* HfZrS2Se2 in P2/m: r²SCAN0 computed widest gap in the density of states around EF 2.080 eV, computed electronic gap between occupied and empty levels 2.080 eV
* WRu2Si, (110)-cut slab, about 8 Å thick, orientation given in the ordered crystal's axes, with cobalt in place of the outermost ruthenium: r2SCAN E_vac − EF 4.57 eV
* strontium magnesium pyrophosphate in C2: PBEsol polycrystalline shear wave velocity 3.624 km s⁻¹, Debye temperature (elastic) 523.0 K
* Cu3Sn in P63/mmc, antimony incorporated on the copper sublattice (Sb_Cu), site fraction 1/18: vdW-DF-cx DOS near EF (about ±0.4 eV) 0.291 states/eV per atom
* AuSn4Sb in C2/c, (001) surface, 8.8 Å film: r2SCAN E_vac − EF 4.19 eV
* TaNb2Mo5 in I4/mmm, neutral antisite molybdenum on the niobium sublattice (Mo_Nb), 32-site supercell: r2SCAN DOS near EF (about ±0.4 eV) 0.528 states/eV per atom
* Pt2Cu3 in P42/m, neutral Cu vacancy (next to 6 Cu and 6 Pt), 40-atom cell, Cu-rich: r2SCAN ΔEf 1.48 eV
* Sb4Te2S in R-3m: r²SCANh (remark: doubtful) computed widest gap in the density of states around EF 0.313 eV, computed electronic gap between occupied and empty levels 0.313 eV
* Pb7Se6Te in C2/m: PBEsol formation energy per atom -0.51 eV/atom
* CsVMo2O8 in P-3m1: PBEsol net magnetization 0.17 μ_B/atom
* TiCo2Al2 in R3m, (11-20) surface, 6.9 Å film: r2SCAN (remark: doubtful: the cells may differ in a second way, such as a distortion that only some of them made, so their differences needn't come from the stated change) DOS near EF (about ±0.2 eV) 0.731 states/eV per atom, spin polarization near the Fermi level -18.13 %, largest on-site spin moment 1.564 Bohr magnetons
* Sc2ZrZn in P4/mmm: r²SCAN+SOC DOS near EF (about ±0.4 eV) 0.968 states/eV per atom